Simulation summary

crystal & case & functional & remark & vertical ionization energy [eV] & adiabatic ionization energy [eV] & adiabatic electron affinity [eV] & anion vertical detachment energy [eV] \\
\hline
gaseous Ti(OiPr)4 & name: tetraisopropoxotitanium (TTIP) & ωB97M-V//ωB97X-D3(BJ) & not checked against measurements & 9.20 & 8.49 & 0.60 & 1.43 \\